Calculated properties

SbGaAl2N4 (space group P-42m); PET-OMAD-S (machine-learned potential); formation energy: -0.46 eV/atom
tetragonal Pb2ZrTiO6 (lead zirconium titanium oxide) (space group P4/mmm, No. 123); SevenNet-0+D3(BJ) (machine-learned potential); formation energy: -2.41 eV/atom
MgI2 (magnesium iodide), freestanding sheet; r2SCAN meta-GGA (remark: doubtful: it includes the strain energy of another functional's geometry); formation energy: -1.39 eV/atom
monoclinic InAl2AsBi2 (space group Cm, No. 8); DFT-LDA; formation energy: -0.06 eV/atom
monoclinic Hf2NbTi3C6 (hafnium niobium titanium carbide) (space group C2/m, No. 12); DFT (PBE); formation energy: -0.86 eV/atom
orthorhombic HfTa3O8 (hafnium tantalum oxide) (space group Cmmm, No. 65); DFT-LDA (remark: doubtful: it includes the strain energy of another functional's geometry); formation energy: -3.14 eV/atom
KLiMoO4 (space group Cm); DFT (PBEsol); formation energy: -2.10 eV/atom
tetragonal HfNbN2 (hafnium niobium nitride) (space group P4/mmm, No. 123); r2SCAN meta-GGA (remark: doubtful: it includes the strain energy of another functional's geometry); formation energy: -1.58 eV/atom
monoclinic ZrW4Ti3Si8 (zirconium tungsten titanium silicide) (space group Pm, No. 6); DFT (PBE); formation energy: -0.37 eV/atom
rhombohedral GaInSSe (space group R3m, No. 160); DFT-LDA; formation energy: -0.55 eV/atom
Mg2SiO4 (space group P-3m1); DFT (PBEsol); formation energy: -2.83 eV/atom [measured: Mg2SiO4 (forsterite, Pnma): formation enthalpy -2175.7 kJ/mol (298 K)]
trigonal Si5C3Ge2 (space group P3m1, No. 156); DFT (PBEsol) (remark: doubtful: it includes the strain energy of another functional's geometry); formation energy: 0.11 eV/atom
tetragonal CdHgS2 (cadmium mercury sulfide) (space group P4/mmm, No. 123); PET-MAD-S 1.6 (machine-learned potential); formation energy: -0.42 eV/atom
monoclinic Na2TaNbO6 (sodium tantalum niobium oxide) (space group Pm, No. 6); DFT (PBEsol); formation energy: -2.65 eV/atom
monoclinic HfZrN2 (hafnium zirconium nitride) (space group C2, No. 5); SCAN (remark: doubtful: it includes the strain energy of another functional's geometry); formation energy: -1.99 eV/atom
cubic Na6Se2O8FCl (space group Fm-3m, No. 225); PBE+D4; formation energy: -1.62 eV/atom